First-principles data

Crystal; Space group; Case; Method; Result
orthorhombic Pt5Cu6Zn; Immm; (001)-oriented surface, d_slab = 17.1 Å; r2SCAN meta-GGA; "mean distance to the nearest neighbour 2.597 Å; distance between the film's outermost nuclei 15.26 Å; shortest distance between two atoms 2.553 Å"
IrIn3; Cmcm; (001) surface, 8.7 Å film; r2SCAN meta-GGA; "mean distance to the nearest neighbour 2.748 Å; distance between the film's outermost nuclei 7.664 Å; shortest distance between two atoms 2.723 Å"
monoclinic Cu2ZrS3; C2/m; (110)-oriented surface, d_slab = 10.9 Å; HSE06 hybrid DFT; "mean distance to the nearest neighbour 2.292 Å; distance between the film's outermost nuclei 11.03 Å; shortest distance between two atoms 2.233 Å"
tetragonal Ni5Cu4; I4/mmm; (001)-oriented surface, d_slab = 5.2 Å; DFT (PBEsol); "mean distance to the nearest neighbour 2.426 Å; distance between the film's outermost nuclei 3.498 Å; shortest distance between two atoms 2.399 Å"
trigonal Nb2CSSe; P3m1; isolated sheet, N = 3 layers; r2SCAN+D3(BJ); "mean distance to the nearest neighbour 2.361 Å; height between the outermost atoms 23.36 Å; mean spacing of the layers 8.798 Å"
Fe2Co3; -; slab model of the (0001) surface, around 8 Å thick, {111} surface in the parent cubic setting, substitutional Mn on the outermost Co sites; DFT (PBEsol); "mean distance to the nearest neighbour 2.345 Å; height between the outermost atoms 7.402 Å; distance from a replaced site to the nearest atom of the rest of the film 2.510 Å"
hexagonal Ca3ZnAl3Ge2; P-62m; (10-10)-oriented surface, d_slab = 18.1 Å; r2SCAN meta-GGA; "mean distance to the nearest neighbour 2.777 Å; distance between the film's outermost nuclei 17.27 Å; shortest distance between two atoms 2.614 Å"
Ta7Cr6; -; slab model of the (10-11) surface, ~8 Å thick, outermost Cr replaced by Fe; DFT (PBEsol); "mean distance to the nearest neighbour 2.493 Å; height between the outermost atoms 7.478 Å; distance from a replaced site to the nearest atom of the rest of the film 2.474 Å"
cubic TiW2Mn; F-43m; (110)-oriented surface, d_slab = 6.5 Å; DFT (PBEsol); "mean distance to the nearest neighbour 2.587 Å; distance between the film's outermost nuclei 4.468 Å; shortest distance between two atoms 2.539 Å"
MgY2CoO6; R-3; (11-20) surface, 5.4 Å film; r2SCAN meta-GGA; "mean distance to the nearest neighbour 1.933 Å; distance between the film's outermost nuclei 4.928 Å; shortest distance between two atoms 1.736 Å"
monoclinic HfTiTe4; P2/m; isolated sheet, N = 3 layers; r2SCAN+D3(BJ); "mean distance to the nearest neighbour 2.802 Å; height between the outermost atoms 16.90 Å; mean spacing of the layers 6.698 Å"
tetragonal IrIn2; I4/mcm; (101)-oriented surface, d_slab = 6.4 Å; r2SCAN meta-GGA; "mean distance to the nearest neighbour 2.678 Å; distance between the film's outermost nuclei 4.942 Å; shortest distance between two atoms 2.640 Å"